Within harmonic transition-state theory on rev-vdW-DF2, the reaction HCO* → CO* + H* on Ir(111) (remark: this method missed its lab check on barriers) is found to have a log10 k_fwd (s⁻¹) at 200 °C of 8.8, a log10 k_fwd (s⁻¹) at 300 °C of 9.6, a log10 k_fwd (s⁻¹) at 400 °C of 10.2 and a lg(k_rev/s⁻¹) at 300 °C, site-normalised, unit coverages of -1.5.
the reaction CH2OH* → HCHO* + H* on Al/Sc-terminated Al3Sc(111) was studied in harmonic transition-state theory on rev-vdW-DF2 (remark: this method missed its lab check on barriers), where its log10 k_fwd (s⁻¹) at 200 °C equals 8.2, its log10 k_fwd (s⁻¹) at 300 °C equals 9.0, its log10 k_fwd (s⁻¹) at 400 °C equals 9.5 and its lg(k_rev/s⁻¹) at 300 °C, site-normalised, unit coverages equals -1.5.